CoPt3 (space group Pm-3m), Zn substituting for Co, 1 in 8 | PBEsol+DMFT | largest local d moment surviving at long times in the paramagnet 1.733 μB | instantaneous d-shell moment (maximum over sites) 1.963 μB
orthorhombic Y3Cu2 (space group Cmmm), (100) surface plane, 4.4 Å film | HSE06 | workfunction 2.9 eV
Ba2GaSi3 (space group Fmmm), neutral Ga interstitial, 24-atom cell | HSE12s | DOS within ~0.4 eV of EF 0.446 states/eV per atom
monoclinic Pb2Cd2S3Te (space group Pm), neutral antisite Te on the S sublattice (site 2 of 3), 32-atom cell, from the pure elements | r2SCAN | ΔEf 0.6 eV
orthorhombic BiAsS3 (space group Pnma) | HISS | calculated energy band gap 1.9 eV
Ti6C5 (space group C2/m) | PBEsol | lowest optical phonon frequency at Γ (imaginary shown as negative) 267.4 1/cm
orthorhombic BaMgS2 (space group Pmmn), (001) surface plane, 9.4 Å film | PBEsol | ionization potential 4.4 eV
NdTeCl (space group P4/nmm) | TM | highest spin moment of any atom 2.918 μB
tetragonal CsK2CoO2 (space group I4/mmm), Ba at the Cs position, 1 in 5 | PBEsol | highest spin moment of any atom 1.613 μB
monoclinic Li3Lu3SeS5 (space group Cm) | PBEsol | polycrystalline P-wave velocity 4.197 km/s | isotropic aggregate VS 2.483 km/s | θD^el 306.1 K
A15 Nb3Ge (space group Pm-3n), Li substituting for Ge, 25% Li | WC (remark: doubtful: the average over energy may be far from the value at the Fermi level itself, and can even change the other way) | DOS within ~0.4 eV of EF 1.183 states/eV per atom
tetragonal GeS2 (space group I-42d), Pt at the Ge position, 1 in 10 | r2SCAN | lattice constant a 5.796 angstrom | c-axis lattice parameter 8.680 angstrom | mean dopant–neighbour distance over the 4 closest atoms 2.277 angstrom | volume change per atom 0.712 %
tetragonal Sr2Rh3PdGe4 (space group P-4m2), neutral Rh-site vacancy (5-fold site), 30-atom cell, from the pure elements | PET-OMAD-S (machine-learned potential) | ΔEf 1.5 eV
rhombohedral Sr3Sb2S4Te2 (space group R-3m), neutral S-site vacancy (next to 3 Sb and 3 Sr), 33-atom cell | r2SCAN+D3(BJ) | mean radial shift ⟨Δr⟩ of the defect's first neighbours (negative if inward) -0.103 angstrom | largest displacement of a host atom 0.231 angstrom
monoclinic CoCu3Sn6 (space group P21/c), (001) surface plane, 13.7 Å film | LDA | calculated energy band gap 0.0 eV
LaIr2GeP (space group P4/nmm), neutral P-on-Ir antisite (4-fold site), 30-atom cell | r2SCAN | mean radial shift ⟨Δr⟩ of the defect's first neighbours (negative if inward) 0.174 angstrom | largest displacement of a host atom 0.361 angstrom